With HSE, we obtain for a single-atom Se adsorbate on free-standing puckered SnSe monolayer a stable charge state at midgap Fermi level of 0.00 e, a most positive stable charge state of 0.00 e and a lower end of the range of stable charges of -2 e. Calculations on the reaction B-N + HF → B-F + H-N of one molecule with one B-N bond in amorphous SiBCN with 8% H (modelled as Si28B24N54C8H10) (at one 1.46 Å bond picked as typical, with the attacked B bonded to 3 N, and the leaving N to 1 B and 2 Si at angles of 81° and 83° to the bond) with r2SCAN+rVV10 (remark: the glass is a bond-switching model; other bonds change too; this glass's gap and easiest reactions may be those of defects) yield a change in zero-point energy on reaction (from the free molecule and the empty glass) of 0.15 eV. With HSE06 at r2SCAN's lattice, we obtain for K at an interstitial site complexed with a C dopant on a Si site in alpha-quartz silicon dioxide [P3221, no. 154] (charge 0, C1 symmetry, local vibrational mode: the 3rd highest of 3, in a phonon gap) (remark: its lab check passed, but had no case like this; may lie within the host's longitudinal optical band) a wave number within the harmonic approximation of 896 cm^-1. Calculations on the reaction (MeCp)* + O* → cyclo[C(CH2)CHCHCHCH]* + OH* on Ir(211) with optB88-vdW//rev-vdW-DF2 (remark: not checked against measurements) yield a reaction energy at infinite separation of the adsorbed species of -0.17 eV.